{"compound": "a-InGaZnO (In:Ga:Zn = 2:3:1)", "system": "O atom (neighbours Ga at 1.83 Å (which has 4 O), In at 2.11 Å (6 O), In at 2.19 Å (6 O)), defect-free, melt-quenched sample 3", "method": "r2SCAN ΔSCF", "remark": "not checked against measurements; a learned potential made the glass", "E_B(O 1s) − ⟨E_B(O 1s, defect-free film)⟩ [eV]": -0.61}